## full-Heusler Co2VSi, in the Co2FeSi lattice
RPBE results
electronic DOS in a window of about ±0.2 eV centered on the Fermi energy: 0.796 states/eV per atom
mean magnitude of the group velocity on the Fermi surface: 2.086 10⁵ m/s
spin polarization near the Fermi level: 74.74 %
maximum spin magnetic moment on a single atom: 1.092 μ_B

## monoclinic IrPt2NiSi4 (Pm), -0.5% isotropic strain within the (010) plane
DFT-PBEsol results
electronic DOS in a window of about ±0.2 eV centered on the Fermi energy: 0.246 states/eV per atom
total energy per atom referenced to zero strain: 0.625 meV/atom
average in-plane normal stress (+ tensile, − compressive): -1.328 GPa

## monoclinic Nb2W5 (C2/m), -1.5% (010) biaxial strain, out-of-plane dimension fixed
DFT-PBE results
electronic DOS in a window of about ±0.2 eV centered on the Fermi energy: 0.417 states/eV per atom
total energy per atom referenced to zero strain: 14.94 meV/atom
average in-plane normal stress (+ tensile, − compressive): -10.06 GPa

## monoclinic SnSi3C2Ge2 (Cm), -0.5% isotropic strain within the (001) plane
DFT-PBE results
electronic DOS in a window of about ±0.2 eV centered on the Fermi energy: 0.098 states/eV per atom
total energy per atom referenced to zero strain: 0.470 meV/atom
average in-plane normal stress (+ tensile, − compressive): -0.905 GPa

## Ni2GeSi (Pmc21)
WC results
electronic DOS in a window of about ±0.2 eV centered on the Fermi energy: 0.283 states/eV per atom

## rhombohedral GePb2C2 (R3m), 3 GPa
DFT-PBE results
electronic DOS in a window of about ±0.2 eV centered on the Fermi energy: 0.332 states/eV per atom

## monoclinic Pt3CoSiGe3 (Pm)
DFT-PBE results
electronic DOS in a window of about ±0.2 eV centered on the Fermi energy: 0.313 states/eV per atom

## PdTe2 (P-3m1)
DFT-PBE results
electronic DOS in a window of about ±0.2 eV centered on the Fermi energy: 0.465 states/eV per atom
mean magnitude of the group velocity on the Fermi surface: 7.070 10⁵ m/s

## L21 VFe2Al, -4.5% uniaxial strain parallel to [001]
WC results
remark: doubtful
electronic DOS in a window of about ±0.2 eV centered on the Fermi energy: 0.113 states/eV per atom

## monoclinic HfTiGe2Si2 (C2), [001] axis strained by +1.6%, remaining dimensions unchanged
SCAN results
electronic DOS in a window of about ±0.2 eV centered on the Fermi energy: 0.337 states/eV per atom

## rhombohedral Si5C3Ge2 (R3m), strained +3.38% in shear between [0001] and [1-100]
PW91 results
electronic DOS in a window of about ±0.2 eV centered on the Fermi energy: 0.224 states/eV per atom

## Hf2ZrNbN4 (Cmmm), -4.5% uniaxial strain along [001], other dimensions held
DFT-PBE results
electronic DOS in a window of about ±0.2 eV centered on the Fermi energy: 0.339 states/eV per atom

## trigonal VSnSe4 (P-3m1), -1.2% isotropic strain within the (0001) plane
PBE+D3(BJ) results
remark: doubtful: the average over energy may be far from the value at the Fermi level itself, and can even change the other way
electronic DOS in a window of about ±0.2 eV centered on the Fermi energy: 0.396 states/eV per atom

## BeGa2P2S (P-6m2)
revTPSS results
electronic DOS in a window of about ±0.2 eV centered on the Fermi energy: 0.148 states/eV per atom

## rhombohedral silver bismuthate (R-3), in the NaBiO3 lattice
PBE+D3 results
remark: doubtful
electronic DOS in a window of about ±0.2 eV centered on the Fermi energy: 0.207 states/eV per atom

## trigonal MnFePd (P3m1)
DFT-PBE results
remark: not the ground state
electronic DOS in a window of about ±0.2 eV centered on the Fermi energy: 0.750 states/eV per atom
mean magnitude of the group velocity on the Fermi surface: 3.767 10⁵ m/s
spin polarization near the Fermi level: -56.05 %
maximum spin magnetic moment on a single atom: 3.707 μ_B

## L21 MgNi2Sn
WC results
electronic DOS in a window of about ±0.2 eV centered on the Fermi energy: 0.496 states/eV per atom
mean magnitude of the group velocity on the Fermi surface: 6.521 10⁵ m/s

## tetragonal tungsten disilicide (I4/mmm)
rSCAN results
electronic DOS in a window of about ±0.2 eV centered on the Fermi energy: 0.074 states/eV per atom

## orthorhombic HfZrTi2N4 (Pmmm), -0.8% isotropic strain within the (010) plane
DFT-PBE results
electronic DOS in a window of about ±0.2 eV centered on the Fermi energy: 0.416 states/eV per atom
total energy per atom referenced to zero strain: 2.767 meV/atom
average in-plane normal stress (+ tensile, − compressive): -5.045 GPa

## fluorite-type PtSn2
DFT-PBEsol results
electronic DOS in a window of about ±0.2 eV centered on the Fermi energy: 0.347 states/eV per atom
mean magnitude of the group velocity on the Fermi surface: 8.807 10⁵ m/s

## orthorhombic Ta2MoRu3Si3 (Amm2)
r2SCAN+rVV10 results
electronic DOS in a window of about ±0.2 eV centered on the Fermi energy: 0.593 states/eV per atom

## tetragonal MgCuAsCl (I-4m2)
DFT-PBE results
electronic DOS in a window of about ±0.2 eV centered on the Fermi energy: 0.434 states/eV per atom

## B2 CoFe
PW91 results
electronic DOS in a window of about ±0.2 eV centered on the Fermi energy: 0.755 states/eV per atom
mean magnitude of the group velocity on the Fermi surface: 3.767 10⁵ m/s
spin polarization near the Fermi level: -59.16 %
maximum spin magnetic moment on a single atom: 2.741 μ_B
expt.: ordered moment 3.05 μB (ordered CsCl type, for Fe, approximate)

## Cu2Co3Ni3 (R-3m), at 10 GPa
DFT-PBEsol results
electronic DOS in a window of about ±0.2 eV centered on the Fermi energy: 1.285 states/eV per atom
spin polarization near the Fermi level: -75.06 %
maximum spin magnetic moment on a single atom: 1.828 μ_B